{"formula": "hydroxylated (-111) face of monoclinic-phase HfO2 bearing 2.3 terminal and 2.3 bridging OH groups per square nanometer", "case": "surface Hf atom (bonded to 6 O, and to N of the adsorbate; 1.6 Å below the adsorbate-free surface's top heavy atom) beside intact adsorbed imidazole, adsorbate coverage of 0.76 per nm²", "xc": "r2SCAN ΔSCF on r2SCAN+rVV10 geometries", "remark": "its lab check passed, but had no case like this; its calibration, in a metal, may not carry over; less sure for a transition metal in a compound", "binding energy E_b of the hafnium 4f7/2 level with respect to the vacuum level of the surface without adsorbates (calibrated to one measured line) [eV]": 21.50}
{"formula": "SiO2(0001) (α-quartz, 9.7 geminal silanols/nm²)", "case": "Hf atom (in C12H33HfN4; bonded to 4 N, and to O of the surface) of reacted Hf(NEtMe)4 (turned into C12H33HfN4 (with H from the slab, on O)), adsorbate coverage of 0.70 per nm²", "xc": "HSE06 ΔSCF on r2SCAN+rVV10 geometries", "remark": "its lab check passed, but had no case like this; its calibration, in a metal, may not carry over; other products may be lower; less sure for a transition metal in a compound", "binding energy E_b of the hafnium 4f7/2 level with respect to the vacuum level of the surface without adsorbates (calibrated to one measured line) [eV]": 20.63}
{"formula": "am-Al2O3 with a surface OH concentration of 7.2 per nm²", "case": "Hf atom (bonded to 10 C and 2 Cl, and to O of the surface) of intact adsorbed HfCp2Cl2, adsorbate coverage of 0.90 per nm²", "xc": "r2SCAN ΔSCF on r2SCAN+rVV10 geometries", "remark": "its lab check passed, but had no case like this; one small patch, and a learned potential made the glass; the surface is metastable, as it has a lower form; its calibration, in a metal, may not carry over; less sure for a transition metal in a compound", "binding energy E_b of the hafnium 4f7/2 level with respect to the vacuum level of the surface without adsorbates (calibrated to one measured line) [eV]": 21.69}
{"formula": "OH/H-terminated Si0.5Ge0.5(100) (OH on Si and H on Ge of each dimer, alternating sides along the row)", "case": "Hf atom (in Cl3Hf; bonded to 3 Cl, and to O of the surface) of the adsorbed product of the step O-H* + HfCl4 → O-HfCl3* + HCl, adsorbate coverage of 0.82 per nm²", "xc": "HSE06 ΔSCF on r2SCAN+rVV10 geometries", "remark": "its lab check passed, but had no case like this; one random arrangement of the alloy; its calibration, in a metal, may not carry over; the product may have lower forms; less sure, as electrons probably drifted into a level that the hole pulls down; less sure for a transition metal in a compound", "binding energy E_b of the hafnium 4f7/2 level with respect to the vacuum level of the surface without adsorbates (calibrated to one measured line) [eV]": 21.99}
{"formula": "CoSi2(111) without adsorbates, its outer trilayer consisting of one Co plane between two Si planes", "case": "Hf atom (bonded to 4 N, and to 3 Co of the surface) of intact adsorbed Hf(NMe2)4, adsorbate coverage of 0.91 per nm²", "xc": "RPBE ΔSCF on r2SCAN+rVV10 geometries", "remark": "its lab check passed, but had no case like this; its calibration, in a metal, may not carry over; less sure for a transition metal in a compound", "Hf 4f7/2 binding energy (referenced to the Fermi level, calibrated to one measured line) [eV]": 15.69}
{"formula": "adsorbate-free Ru(0001)", "case": "Hf atom (bonded to 4 N, and to Ru of the surface) of intact adsorbed Hf(NMe2)4, adsorbate coverage of 0.99 per nm²", "xc": "PBEsol ΔSCF on r2SCAN+rVV10 geometries", "remark": "its lab check passed, but had no case like this; its calibration, in a metal, may not carry over; less sure for a transition metal in a compound", "Hf 4f7/2 binding energy (referenced to the Fermi level, calibrated to one measured line) [eV]": 14.85}
{"formula": "gaseous hafnium tetrabromide (HfBr4)", "case": "Hf atom (bonded to 4 Br), isolated molecule", "xc": "r2SCAN ΔSCF on r2SCAN+rVV10 geometries", "remark": "its lab check passed, but lacked some of these elements; its calibration, in a metal, may not carry over; less sure for a transition metal in a compound", "E_B(Hf 4f7/2) (E_vac = 0, calibrated to one experimental line) [eV]": 23.88}
{"formula": "β-Si3N4(0001) termination carrying 6.0 NH2 + 6.0 NH per nm²", "case": "Hf atom (in C12H27HfO3; bonded to 3 O, and to 2 N of the surface) of the adsorbed product of the step N-H* + Hf(OtBu)4 → N-Hf(OtBu)3* + tBuOH, adsorbate coverage of 0.67 per nm²", "xc": "r2SCAN ΔSCF on r2SCAN+rVV10 geometries", "remark": "its lab check passed, but had no case like this; its calibration, in a metal, may not carry over; the product may have lower forms; less sure for a transition metal in a compound", "binding energy E_b of the hafnium 4f7/2 level with respect to the vacuum level of the surface without adsorbates (calibrated to one measured line) [eV]": 20.02}